Calculated properties

* LaPt<sub>4</sub> (I4/mmm, no. 139): MS-B86bl E<sub>f</sub> -0.48 eV/atom
* Sr<sub>2</sub>Bi<sub>2</sub>O<sub>2</sub>S<sub>3</sub> (C2/m, no. 12): HSE06 E<sub>f</sub> -1.58 eV/atom
* RuAl2 (Fddd): optB88-vdW (remark: doubtful: it includes the strain energy of another functional's geometry) E<sub>f</sub> -0.69 eV/atom
* Au<sub>4</sub>InSn<sub>2</sub> (Pbam, no. 55): r²SCAN+SOC (remark: doubtful: it includes the strain energy of another functional's geometry) E<sub>f</sub> -0.09 eV/atom
* Mn<sub>3</sub>Fe (P6<sub>3</sub>/mmc, no. 194): optB86b-vdW (remark: doubtful: it includes the strain energy of another functional's geometry) E<sub>f</sub> -0.05 eV/atom
* Mg<sub>2</sub>PdSn<sub>2</sub> (I4<sub>1</sub>/amd, no. 141): PBEsol E<sub>f</sub> -0.42 eV/atom
* Sn3GeSe4 (P2/c): HSE06 (remark: doubtful: it includes the strain energy of another functional's geometry) E<sub>f</sub> -0.31 eV/atom
* CuAg2O (C2/m): r²SCAN+D4 (remark: doubtful: it includes the strain energy of another functional's geometry) E<sub>f</sub> -0.17 eV/atom